Sn at the [1-10] Σ11 (113) symmetric tilt grain boundary in bcc Mo, one solute atom per 0.99 nm² by r2SCAN meta-GGA (remark: not checked against measurements) => free-surface segregation energy from a substitutional site in bulk Mo (negative if bound) (solute at its most stable site on either fracture surface) -2.83 eV
Sn at the Mo(110)/Si-terminated 3C-SiC(111) coincidence interface, one solute atom per 0.84 nm², matched at 6:5 surface cells, rotated by 19.5°, SiC strained by 2.3% and 0.2% by r2SCAN meta-GGA (remark: not checked against measurements; an idealized interface, with no sites tried inside the SiC) => free-surface segregation energy from a substitutional site in bulk Mo (negative if bound) (solute on the Mo fracture surface) -2.63 eV
Mo(110)/double-layer graphene coincidence interface containing F, one solute atom per 1.12 nm², matched at 16:22 surface cells, rotated by 6.2°, graphene strained by -0.1% and -2.6% by r²SCAN+rVV10 (remark: not checked against measurements; an idealized interface, with no sites tried inside the graphene) => free-surface segregation energy from a substitutional site in bulk Mo (negative if bound) (solute on the graphene fracture surface) -2.20 eV
Mg segregant at the N-terminated Mo(110)/TiN(111) coincidence interface, one solute atom per 0.98 nm², matched at 14:13 surface cells, rotated by 0.8°, TiN strained by 0.2% and -2.7% by r2SCAN meta-GGA (remark: not checked against measurements; an idealized interface, with no sites tried inside the TiN; the fracture surfaces are metastable) => free-surface segregation energy from a substitutional site in bulk Mo (negative if bound) (solute on the TiN fracture surface) -3.80 eV